PBEsol gives Mg2LaSmCu4 (space group P-6m2) (-1% uniaxial strain along [0001]) (remark: doubtful) an electronic density of states near the Fermi level (within about 0.2 eV) of 1.687 states/eV per atom.